Within G0W0 from r²SCAN (with r²SCAN's spin-orbit coupling added), Li3W2N5 (lithium tungsten nitride) in Cmc2_1 is found to have a computed minimum direct band gap (G0W0+SOC) of 3.36 eV and a computed energy difference between the lowest direct and fundamental quasiparticle gaps (G₀W₀ including spin–orbit coupling) of 0.27 eV.

Within G0W0 from r²SCAN (with r²SCAN's spin-orbit coupling added), InSiS3 in P-31m is found to have a computed minimum direct band gap (G0W0+SOC) of 3.05 eV and a computed energy difference between the lowest direct and fundamental quasiparticle gaps (G₀W₀ including spin–orbit coupling) of 0.76 eV.